According to r2SCAN-D4//ωB97X-D3(BJ), the gas-phase dissociative electron attachment e⁻ + WI5 → WI4 + I⁻ (remark: not checked against measurements) has a thermodynamic threshold energy at 0 K of -1.84 eV.
At the PBE0-D3(BJ)//ωB97X-D3(BJ) level, the gas-phase ion-pair formation e⁻ + Sn(iPr)(NMe2)2 → Sn(NMe2)2⁻ + iPr⁺ + e⁻ (remark: not checked against measurements) shows a thermodynamic threshold energy at 0 K of 7.51 eV.
According to r2SCAN-D4//ωB97X-D3(BJ), the gas-phase dissociative ionization e⁻ + TaCl → Ta + Cl⁺ + 2 e⁻ (remark: not checked against measurements; a ground state's spin is unsure; an atom's spin-orbit lowering may be too small) has a thermodynamic threshold energy at 0 K of 17.47 eV.
At the B2GP-PLYP-D3(BJ)//ωB97X-D3(BJ) level, the gas-phase dissociative electron attachment e⁻ + Pd(hfac) → Pd⁻ + hfac (hfac: hexafluoroacetylacetonato) (remark: not checked against measurements) shows a thermodynamic threshold energy at 0 K of 2.65 eV.
According to ωB97M-V//ωB97X-D3(BJ), the dipolar dissociation (DD) channel e⁻ + SiH2(OH)2 → [OH]⁻ + [SiH2(OH)]⁺ + e⁻ (gas phase) (remark: not checked against measurements) has a thermodynamic threshold energy at 0 K of 11.09 eV.
According to ωB97M-V//ωB97X-D3(BJ), the gas-phase dissociative ionization e⁻ + iPrNH2 → CH3CHNH2 + CH3⁺ + 2 e⁻ (parent molecule: isopropylamine) has a thermodynamic threshold energy at 0 K of 13.21 eV.
According to r2SCAN-D4//ωB97X-D3(BJ), the gas-phase dissociative ionization e⁻ + HNEt2 → CH3CH2NHCH2⁺ + CH3 + 2 e⁻ (parent molecule: diethylamine) has a thermodynamic threshold energy at 0 K of 8.96 eV.
At the CCSD(T)//ωB97X-D3(BJ) level, the gas-phase dissociative ionization e⁻ + BFI2 → BI2 + F⁺ + 2 e⁻ (remark: not checked against measurements) shows a thermodynamic threshold energy at 0 K of 24.17 eV.
At the CCSD(T)//ωB97X-D3(BJ) level, the gas-phase dissociative electron attachment e⁻ + MoClBr3 → MoClBr2⁻ + Br (remark: not checked against measurements; some of this molecule's thresholds have a large triples correction) shows a thermodynamic threshold energy at 0 K of 0.14 eV.
According to CCSD(T)//ωB97X-D3(BJ), the gas-phase dissociative electron attachment e⁻ + CF3SH → CF3S⁻ + H (parent molecule: trifluoromethanethiol) (remark: not checked against measurements) has a thermodynamic threshold energy at 0 K of 0.53 eV.
At the ωB97M-V//ωB97X-D3(BJ) level, the gas-phase ion-pair dissociation e⁻ + H3PO3 → PO(OH)2⁺ + H⁻ + e⁻ (parent molecule: phosphonic acid) (remark: not checked against measurements) shows a thermodynamic threshold energy at 0 K of 11.18 eV.
At the PBE0-D3(BJ)//ωB97X-D3(BJ) level, dissociative ionization of gaseous CClBr2I into CClBr2 + I⁺ + 2 e⁻ by electron impact shows a thermodynamic threshold energy at 0 K of 11.91 eV.
According to B2GP-PLYP-D3(BJ)//ωB97X-D3(BJ), the reaction SeHI(g) + e⁻ → SeH⁺(g) + I(g) + 2e⁻ (remark: not checked against measurements) has a thermodynamic threshold energy at 0 K of 11.39 eV.
According to B2GP-PLYP-D3(BJ)//ωB97X-D3(BJ), the gas-phase dissociative electron attachment e⁻ + EtOH → CH2OH + CH3⁻ (parent molecule: ethanol) (remark: not checked against measurements) has a thermodynamic threshold energy at 0 K of 3.63 eV.
According to ωB97M-V//ωB97X-D3(BJ), the gas-phase dissociative electron attachment e⁻ + AsCl2(NHMe) → AsCl(NHMe) + Cl⁻ (remark: not checked against measurements) has a thermodynamic threshold energy at 0 K of -0.25 eV.
According to r2SCAN-D4//ωB97X-D3(BJ), the gas-phase dissociative electron attachment e⁻ + ZrF3Cl → ZrF3⁻ + Cl (remark: not checked against measurements) has a thermodynamic threshold energy at 0 K of 4.29 eV.
According to ωB97M-V//ωB97X-D3(BJ), the gas-phase dissociative electron attachment e⁻ + Mo(NtBu)H → Mo(NtBu)⁻ + H (remark: not checked against measurements) has a thermodynamic threshold energy at 0 K of 2.21 eV.
According to B2GP-PLYP-D3(BJ)//ωB97X-D3(BJ), dissociative ionization of gaseous CHF2CN into CF2CN + H⁺ + 2 e⁻ by electron impact (parent molecule: difluoroacetonitrile) (remark: this method's mean absolute error is over its lab check's limit) has a thermodynamic threshold energy at 0 K of 17.63 eV.
At the r2SCAN-D4//ωB97X-D3(BJ) level, the gas-phase dissociative electron attachment e⁻ + Bi(OtBu) → Bi + OtBu⁻ (remark: not checked against measurements) shows a thermodynamic threshold energy at 0 K of 0.52 eV.
According to PBE0-D3(BJ)//ωB97X-D3(BJ), the gas-phase dissociative ionization e⁻ + SiMe3(CH2tBu) → SiMe2(CH2tBu) + CH3⁺ + 2 e⁻ (remark: not checked against measurements) has a thermodynamic threshold energy at 0 K of 13.70 eV.
According to r2SCAN-D4//ωB97X-D3(BJ), the gas-phase ion-pair formation e⁻ + MnCp2 → MnCp⁺ + Cp⁻ + e⁻ (remark: not checked against measurements; a ground state's spin is unsure) has a thermodynamic threshold energy at 0 K of 8.09 eV.
At the r2SCAN-D4//ωB97X-D3(BJ) level, the reaction LaCl3(PH3)(g) + e⁻ → LaCl2(PH3)⁺(g) + Cl(g) + 2e⁻ (remark: not checked against measurements) shows a thermodynamic threshold energy at 0 K of 10.73 eV.
According to ωB97M-V//ωB97X-D3(BJ), the gas-phase dissociative ionization e⁻ + 4-MeOC6H4NH2 → C7H8NO⁺ (SMILES COc1ccc([NH])cc1) + H + 2 e⁻ (parent molecule: 4-methoxyaniline) has a thermodynamic threshold energy at 0 K of 10.75 eV.
At the B2GP-PLYP-D3(BJ)//ωB97X-D3(BJ) level, the reaction SnOBr2(g) + e⁻ → SnBr2⁺(g) + O(g) + 2e⁻ (remark: not checked against measurements) shows a thermodynamic threshold energy at 0 K of 11.86 eV.
According to CCSD(T)//ωB97X-D3(BJ), dissociative electron capture by gaseous ZnCl2 to give ZnCl⁻ and atomic chlorine (remark: not checked against measurements) has a thermodynamic threshold energy at 0 K of 2.32 eV.
At the PBE0-D3(BJ)//ωB97X-D3(BJ) level, the gas-phase ion-pair formation e⁻ + TiCp2Cl2 → TiCp2Cl⁺ + Cl⁻ + e⁻ (remark: not checked against measurements) shows a thermodynamic threshold energy at 0 K of 6.32 eV.
According to PBE0-D3(BJ)//ωB97X-D3(BJ), the gas-phase dissociative ionization e⁻ + CaBr → Ca⁺ + Br + 2 e⁻ (remark: not checked against measurements) has a thermodynamic threshold energy at 0 K of 9.71 eV.
At the r2SCAN-D4//ωB97X-D3(BJ) level, the electron-induced fragmentation of gas-phase SiCl into Cl⁺, a neutral silicon atom and 2 outgoing electrons (remark: not checked against measurements) shows a thermodynamic threshold energy at 0 K of 17.47 eV.
At the r2SCAN-D4//ωB97X-D3(BJ) level, dissociative electron capture by gaseous WOCl4(AsH3) to give WCl4(AsH3) + O⁻ (remark: not checked against measurements) shows a thermodynamic threshold energy at 0 K of 4.60 eV.
At the r2SCAN-D4//ωB97X-D3(BJ) level, the gas-phase ion-pair formation e⁻ + ZnMe(tBu) → Zn(tBu)⁺ + CH3⁻ + e⁻ (remark: not checked against measurements) shows a thermodynamic threshold energy at 0 K of 9.48 eV.
According to ωB97M-V//ωB97X-D3(BJ), the gas-phase dissociative ionization e⁻ + Mo(MeCp)(CO)(NO) → Mo(CO)(NO)⁺ + MeCp + 2 e⁻ (remark: not checked against measurements; the double hybrid and the other functionals disagree; spin-contaminated) has a thermodynamic threshold energy at 0 K of 11.45 eV.
At the PBE0-D3(BJ)//ωB97X-D3(BJ) level, dissociative ionization of gaseous GaCl3(OH2) by electron impact to give GaCl3 + H2O⁺ + 2 e⁻ (remark: not checked against measurements) shows a thermodynamic threshold energy at 0 K of 13.18 eV.